DFT results

[rev-vdW-DF2] Sc2S3 in P-3m1, sheet, 3 layers: m_h* (harmonic average over directions) = 1.137 m₀
[optB88-vdW] Y3Ir2Pd in C2/m: density of electronic states g(E) within roughly 0.4 eV on either side of the Fermi level = 0.461 states/eV per atom